First-principles data

Task: estimate the HSE06@PBE result for Zr substituting for Sn (next to 5 S and 1 Se) in a sheet of Sn2S3Se (1 in 12).
Answer: electron affinity 5.15 eV

Q: What does GGA-PBEsol give for scandium on the titanium site (Sc(Ti)) in orthorhombic TiSi (Cmmm) (1-in-16 replacement)?
A: The lattice constant a is 3.644 Å, the lattice constant b is 4.124 Å, the lattice constant c is 3.798 Å, the mean distance from the doped site to its 12 nearest neighbours is 2.783 Å and the change in volume per atom is 1.101 %.

Task: estimate the vdW-DF result for tungsten on the molybdenum site (W(Mo)) in lacunar spinel Mo4GaS8 (F-43m) (1-in-8 replacement) (remark: doubtful).
Answer: density of states within about 0.4 eV of the Fermi level 0.368 states/eV per atom and spin polarisation near the Fermi level -23.11 %

Task: estimate the GGA-PBEsol result for Cu substituting for Si in HfCoNiSi2 (I-4m2) (1 in 10).
Answer: density of states within about 0.4 eV of the Fermi level 0.652 states/eV per atom and largest spin moment on one atom 0.000 μB

Task: estimate the HSE06@PBE result for the (100) surface of HfGeO4 (I-4m2) (5.8 Å film).
Answer: electron affinity 3.69 eV

Task: estimate the HSE06@PBE result for rhombohedral InGaSe2 (R3m) (remark: doubtful: the step to a band edge, which was taken from another method's bands, may not hold here).
Answer: computed smallest direct gap 0.776 eV

Task: estimate the GGA-PBE result for the (10-10) facet of wurtzite CdTe (thickness t = 12.1 Å).
Answer: electron affinity 4.12 eV
In experiments on CdTe (cubic, F-43m), the electron affinity is 4.28 eV.

Task: estimate the GGA-PBEsol result for the (10-10) facet of trigonal In3AsSb2 (P-3m1) (thickness t = 7.1 Å).
Answer: work function 4.22 eV

Q: What does PET-OMat-S (machine-learned potential) give for iodine on the sulfur site (I(S)) in trigonal Pt2STe2Se (P3m1) (1-in-4 replacement) (remark: doubtful: it includes the strain energy of another functional's geometry)?
A: The substitution energy is 0.35 eV.

Task: estimate the GGA-PBEsol result for Ruddlesden-Popper Rb2CdCl4.
Answer: formation energy -1.66 eV/atom

Task: estimate the GGA-PBEsol result for arsenic on the sulfur site (As(S)) in a sheet of W2Se3S (doped with 25% arsenic).
Answer: height between the outermost atoms 3.502 Å, mean distance from the doped site to its 3 nearest neighbours 2.564 Å and change in area per atom 0.315 %

Task: estimate the WC result for a 2D form of TaWS4.
Answer: work function 5.86 eV

Q: What does PET-OMat-S (machine-learned potential) give for the (100) facet of orthorhombic HfZr3N4 (Imm2) (thickness t = 4.7 Å)?
A: The surface energy is 1.99 J/m2.

Q: What does CHGNet 0.3.0 (machine-learned potential) give for Si8Ge7S (R3m) (far pair)?
A: The interaction energy of the pair (negative for attraction) is 0.038 eV.

Task: estimate the GGA-PBE result for the (11-20) facet of rhombohedral PdZn (R-3m) (thickness t = 8.5 Å).
Answer: density of states within about 0.2 eV of the Fermi level 0.346 states/eV per atom

Task: estimate the PET-MAD-S 1.6 (machine-learned potential) result for body-centered cubic Mo.
Answer: bulk modulus 174 GPa
In the lab, it shows a bulk modulus of 261.2 GPa.

Q: What does PET-OMAD-S (machine-learned potential) give for antimony on the silicon site (Sb(Si)) (site 3 of 5) in monoclinic Si5C2Ge3 (Cm) (1-in-15 replacement)?
A: The substitution energy is 1.28 eV.

Q: What does GGA-PBEsol give for monoclinic YScIn2Al8N12 (Cm)?
A: The computed band gap is 2.39 eV.

Q: What does HSE give for a 2D form of Si?
A: The work function is 4.68 eV.

Task: estimate the r2SCAN+rVV10 result for a sheet of Ti2CTe2 (I4/mmm) (1 layer).
Answer: density of states within about 0.2 eV of the Fermi level 0.725 states/eV per atom

Q: What does SevenNet-0+D3(BJ) (machine-learned potential) give for the (100) facet of tetragonal LiBGeO4 (I-4) (thickness t = 4.5 Å)?
A: The surface energy is 1.43 J/m2.

Q: What does GGA-PBE give for the (11-20) facet of hexagonal SrIn2SbP (P63mc) (thickness t = 4.4 Å)?
A: The mean distance to the nearest neighbour is 2.713 Å, the distance between the film's outermost nuclei is 3.027 Å and the shortest distance between two atoms is 2.513 Å.

Task: estimate the GGA-PBEsol result for trigonal Si2GeSn (P3m1).
Answer: volume 24.0 Å³/atom

Q: What does GGA-PBEsol give for neutral arsenic on the niobium site (As(Nb)) (next to 2 As and 4 P) in orthorhombic Nb2AsP (Imm2) (36-atom supercell, elemental reference states)?
A: The formation energy is 3.79 eV.

Q: What does HSE06@PBE give for a 2D form of trigonal CdH2O2 (P-3m1) (thickness 1 layer)?
A: The ionization potential is 5.72 eV.

Task: estimate the LDA result for the (11-20) facet of rhombohedral AlB3P2As2 (R3m) (thickness t = 3.4 Å).
Answer: electron affinity 4.43 eV

Q: What does rev-vdW-DF2 give for α-MoCl3 (C2/m)?
A: The mean spacing of the layers is 6.035 Å.

Q: What does PW91 give for the (010) facet of orthorhombic YScInN3 (Imm2) (thickness t = 7.1 Å)?
A: The electron affinity is 2.57 eV.

Q: What does LDA give for θ-TaN (P-6m2)?
A: The density of states within about 0.2 eV of the Fermi level is 0.039 states/eV per atom.

Q: What does LDA give for a neutral Pt vacancy in RuPt (P-6m2) (36-atom cell, Pt-rich) (remark: doubtful: it includes the strain energy of another functional's geometry)?
A: The formation energy is 2.01 eV.

Q: What does PET-MAD-S 1.6 (machine-learned potential) give for Ga2AlSb3 (P3m1)?
A: The formation energy is -0.24 eV/atom.

Q: What does vdW-DF give for the (10-10) facet of trigonal TaMoN2 (P-3m1) (thickness t = 5.0 Å) (remark: doubtful)?
A: The density of states within about 0.2 eV of the Fermi level is 0.367 states/eV per atom.